Simulation summary

| Compound | Space group | System | Functional | Result |
|---|---|---|---|---|
| CdSnO₂ | P4mm, no. 99 | - | PBE+D3(BJ) | ρ 6.412 g/cm3; ⟨dNN⟩ 2.217 Å; lattice parameter a 3.960 Å; cell length c 4.345 Å; mean Cd-site bond distance (CN = 4) 2.231 Å |
| CaMn₂Pb₂ | I4/mmm, no. 139 | magnetic moments reversed on every other (100) plane | PBE | ρ 7.564 g/cm3; ⟨dNN⟩ 2.904 Å |